Computed values

r²SCAN gives Sc2Ir3Al9 [Cmcm] a mean Bader charge (Sc) of 1.50 e, a mean Bader charge (Ir) of -5.30 e and a mean Bader charge (Al) of 1.43 e.